Computed values

| Crystal | Case | Theory | Remark | Result |
|---|---|---|---|---|
| O-covered TiN(111) (1 ML O in the sites the next N layer would occupy), 1/3 of the O carrying H | RuO4 adsorbed, 0.93 nm² cell | r2SCAN+rVV10 | includes a rearrangement of the surface | closest O···Ti contact, O of the molecule to Ti of the surface 1.81 Å; closest O···H contact, O of the molecule to H of the surface 1.75 Å; maximum fractional increase in the molecule's Ru-O bond length upon adsorption 17 %; Q$_{Bader}$(adsorbate) -1.55 e |
| amorphous TiO2 with 4.1 OH per nm² | tetraisopropoxohafnium adsorbed, 1.46 nm² cell | r2SCAN+rVV10 | one patch of a glass that a learned potential made | closest O···Ti contact, O of the molecule to Ti of the surface 2.01 Å; closest Hf···O contact, Hf of the molecule to O of the surface 2.21 Å; maximum fractional increase in the molecule's Hf-O bond length upon adsorption 12 %; Q$_{Bader}$(adsorbate) 0.20 e |